Computed values

Q: What does r2SCAN give for AlI3Cl6 [C2/c]?
A: The magnetic moment is 0.00 μB per atom.

Q: What does r2SCAN give for Bi5CuS8 [C2]?
A: The magnetic moment is 0.00 μB per atom.